{"formula": "orthorhombic Ca2NiS", "sg": "Cmcm", "xc": "r2SCAN meta-GGA", "ρ_calc [g/cc]": 3.08, "energy relative to competing phases [meV per atom]": 74, "E_coh [eV per atom]": 4.16, "N(E_F) [per eV per atom]": 0.24}
{"formula": "rhombohedral TiTa7", "sg": "R-3m", "xc": "r2SCAN meta-GGA", "ρ_calc [g/cc]": 15.20, "energy relative to competing phases [meV per atom]": 36, "E_coh [eV per atom]": 7.52, "N(E_F) [per eV per atom]": 1.37}
{"formula": "TaW3", "sg": "Immm", "case": "(010) surface", "xc": "r2SCAN meta-GGA", "surface energy per unit area [J m-2]": 3.37}
{"formula": "trigonal Ti4CP3", "sg": "P-3m1", "case": "spin-orbit: if heavy", "xc": "r2SCAN with the coupling to phonons", "r2SCAN electronic specific heat coefficient γ, including any spin-orbit correction [mJ/(mol K²)]": 10.72}